DFT results

gas-phase dissociative electron attachment e⁻ + CoFCl(tmeda) → CoF(tmeda)⁻ (as loosely held pieces) + Cl, tmeda: tetramethylethylenediamine; r²SCAN-D4//ωB97X-D3(BJ) (remark: not checked against measurements); thermochemical onset at 0 K: 4.73 eV
interstitial H in a stack of amorphous ZrO2 between TiN(001) electrodes with 5.2 more O per nm², 2.7 Å inside the electrode from interface 1, 8.6×10¹³ per cm²; DFT (r2SCAN) (remark: one site in one model; not checked against measurements); defect formation energy at the electrode Fermi level, referenced to H2 molecules: 2.38 eV
β-Si3N4, vacancy–O complex (V(N)–O(N)), N sites: CN = 3 to Si, d_avg = 1.73 Å, and CN = 3 to Si, d_avg = 1.74 Å, M = 0 μB (q = -2), 1 μB (q = -3); DD-r²SCAN (remark: such values missed their lab check); vertical PL energy, conduction band electron captured by the defect at q = -2: 0.32 eV; vertical absorption energy for exciting an electron from the defect at charge -3 to the conduction band: 2.38 eV; Eem^vert (h⁺ capture, initial q = -3): 4.57 eV; vertical absorption energy for exciting a valence band electron to the defect at charge -2: 6.63 eV
OH-terminated α-cristobalite SiO2(101) with 4.9 single Si-OH groups per nm², band of the rock of CH3 bonded to N (mixed with the antisymmetric deformation of CH3 bonded to N; the highest in wavenumber of 3 such; 3 modes per cell) at the reacting site after the step Zn-O-H* + Hf(NMe2)4 → Zn-O-Hf(NMe2)3* + HNMe2 (earlier: ZnMe2 binds at O-H and loses Me as CH4, then H2O replaces the grafted group's Me with OH, releasing CH4), A_cell = 1.6 nm²; rev-vdW-DF2 (remark: not checked against measurements; the product may have lower forms); IIR per cell (E ⊥ surface): 22 km/mol
N-vacancy defect near the interface of pseudomorphically strained Al0.5Ga0.5N on GaN(0001), d = 6.1 Å into Al0.5Ga0.5N from interface 1, (0001) Ga-face of GaN abutting Al0.5Ga0.5N, NN: 2 Al + 2 Ga; hybrid DFT (HSE06) (remark: one site in one model; a metastable level; this method missed its lab check); trap energy ET − EV for the +3/+2 transition, with respect to the GaN valence band: 0.59 eV; thermodynamic transition level (+3/+2), energy below the conduction band edge of GaN: 2.62 eV; trap energy ET − EV for the +3/+2 transition, with respect to the Al0.5Ga0.5N valence band: 0.82 eV; thermodynamic transition level (+3/+2), energy below the conduction band edge of Al0.5Ga0.5N: 3.32 eV; trap energy ET − EV for the +2/+1 transition, with respect to the GaN valence band: 0.51 eV; thermodynamic transition level (+2/+1), energy below the conduction band edge of GaN: 2.70 eV
wurtzite AlN (P63mc), Sc on Al's site next to a vacancy of N, charge -1, spin 1, about Cs symmetry, nucleus: Sc with 3 N at 2.11 to 2.16 Å, part of the defect and with the most spin; PBEsol on HSE06 geometries (remark: transition-metal guests' couplings missed their lab check; the orbital term is left out, and may be large); isotropic ⁴⁵Sc hyperfine coupling constant A_iso: 0.57 MHz; b(⁴⁵Sc) (where A∥ = a + 2b): 5.34 MHz
InGaZnO4 (amorphous, quench rate = 3 K/ps), O vacancy holding one H (charge -1; with two electrons trapped on metals); DFT (r2SCAN) (remark: not checked against measurements; a learned potential made the glass; with the core hole its sign may differ; some sites may ionize in a larger cell; some sites include a lasting rearrangement of the glass; most sites are probably less stable than at charge +1); initial-state O 1s ΔBE scatter (1σ) among 29 sites, each averaged over O within 4 Å of the defect, relative to the same atoms without the defect: 0.07 eV
3C-SiC (F-43m), Re on C's site, charge +1, 2 unpaired electrons, Re relaxed off the site, no free-carrier scattering, 1e20 defects/cm³; r²SCAN + T-matrix and Boltzmann transport (remark: this method missed its lab check on dopants that give free carriers; the defect's scattering is probably a little low; leaves out scattering by the defect's spin or reorientation); average inverse relaxation time for phonon-defect scattering at 2 THz: 5.3 ns⁻¹; average inverse relaxation time for phonon-defect scattering at 3 THz: 160 ns⁻¹; average inverse relaxation time for phonon-defect scattering at 4 THz: 620 ns⁻¹; average inverse relaxation time for phonon-defect scattering at 6 THz: 85 ns⁻¹; average inverse relaxation time for phonon-defect scattering at 8 THz: 170 ns⁻¹; average inverse relaxation time for phonon-defect scattering at 12 THz: 150 ns⁻¹
cluster of 4 Pd atoms on Rh(111), best structure from the search, no reaction with the substrate; RPBE (remark: the same calculation in r2SCAN+rVV10 missed its lab check; a larger cell may hold a lower, longer shape; this method wrongly makes the bulk metal magnetic); per-atom energy with the bulk metal as zero: 0.18 eV
TiC (Fm-3m, no. 225), Cl at a vacancy trap on the Ti sublattice, Cl with 5 Ti and 6 C neighbors, host C shifted to off-lattice positions; PBEsol on rescaled r²SCAN geometries (remark: not checked against measurements; the lowest interstitial has a host atom off its site, which may take a high barrier to reach; the lone vacancy reconstructs, with host C displaced off the lattice sites); Eb of interstitial Cl to the vacancy (no ZPE, Eb > 0 for attraction): 3.86 eV; Eb(Cl–vacancy) for interstitial Cl (positive = bound, incl. r²SCAN ZPE): 3.86 eV
a-In–Ga–Zn–O with cation ratio In:Ga:Zn = 3:1:1, Zn atom (bonded to 4 O; 2.51 Å from the defect) at interstitial H (charge -1; as a hydroxyl; nearest metals Zn at 2.5 Å, In at 2.6 Å, In at 2.6 Å, Ga at 2.6 Å and In at 2.9 Å); DFT (r2SCAN) (remark: not checked against measurements; a learned potential made the glass; metals trap two of the electrons, and in HSE06 such forms are almost never as stable as charge +1; includes a lasting rearrangement of the glass; without the cell's charged background, about 0.2 eV higher per unit of positive charge; with the core hole its sign may differ); initial-state chemical shift of the Zn 1s binding energy from its mean in the defect-free film: -0.23 eV; initial-state ΔBE(Zn 1s) vs. the same atom without the defect: 0.27 eV
amorphous InZnO_x (In/Zn = 1/3), O atom (of those within 4 Å) whose 1s level changes most at an O vacancy holding one H (charge +1); r²SCAN ΔSCF (remark: not checked against measurements; a learned potential made the glass; without the cell's charged background, about 0.2 eV higher per unit of positive charge; some sites aren't minima in HSE06; some sites include a lasting rearrangement of the glass); mean O 1s binding energy of 21 sites minus that of all O atoms in the defect-free film: 0.21 eV; O 1s core-level binding energy shift relative to the O average in the defect-free film (minimum over 21 sites): -0.46 eV; highest of 21 site-resolved oxygen 1s binding-energy shifts, with the oxygen mean in the defect-free film taken as zero: 0.56 eV; mean O 1s binding-energy shift of the 4 sites coordinated by 2 In and 2 Zn, referenced to the mean for O in the defect-free film: 0.16 eV; mean O 1s binding-energy shift of the 10 sites coordinated by 1 In and 3 Zn, referenced to the mean for O in the defect-free film: 0.23 eV; average O 1s binding energy shift of the 4 O atoms coordinated by 4 Zn, with respect to the O average in the defect-free film: 0.31 eV
reaction H2* → 2 H* on Al-terminated Al3Ta(110) precovered with 8.6 CH3 per nm², lateral cell area: 1.4 nm²; harmonic transition-state theory on rev-vdW-DF2 (remark: this method missed its lab check on clean surfaces' barriers; the layer has a lower arrangement that the search missed; the saddle is mainly another motion than the bond's breaking); log10 of the forward rate coefficient in s⁻¹ at 200 °C: 3.2; log10 of the forward rate coefficient in s⁻¹ at 300 °C: 4.5; log10 of the forward rate coefficient in s⁻¹ at 400 °C: 5.4; log10 of the reactive sticking coefficient at 300 °C, neglecting site blocking by the layer: -7.2
SrTiO3(001) (tetragonal, TiO2-terminated), bare before adsorption of 0.8 HF per nm², A = 1.21 nm² per surface cell; rev-vdW-DF2//r²SCAN+rVV10; vacuum level offset between the modified and unmodified surfaces (modified minus unmodified), referenced to the bulk-like region of the slab: 0.37 eV
amorphous InZnO_x (In/Zn = 1/1), O atom (bonded to 3 In and 1 Zn; 3.57 Å from the defect) at interstitial H (charge +1; as a hydroxyl; nearest metals Zn at 2.5 Å, Zn at 2.5 Å, In at 2.7 Å, In at 3.0 Å and In at 3.0 Å); DFT (r2SCAN) (remark: such values missed their lab check; a learned potential made the glass); ¹⁷O quadrupolar coupling constant C_Q: 2.96 MHz; EFG asymmetry parameter η: 0.73
rutile TiO2, substitutional Pd on the Ti site (Pd(Ti)), charge -1, spin 1/2, about D2h symmetry, nucleus: O with 2 Ti at 1.86 to 1.87 Å and 1 Pd at 2.11 Å, 2.11 Å from the atom with the most spin, mean of 2 alike; PBEsol on HSE06 geometries; ¹⁷O hyperfine coupling (Axx + Ayy + Azz)/3: -74.3 MHz; ¹⁷O anisotropic HFCC A_aniso (A∥ = A_iso + 2A_aniso): -9.65 MHz; ¹⁷O CQ: -3.76 MHz; N↑ − N↓ in the atom's Voronoi cell: 0.076 electrons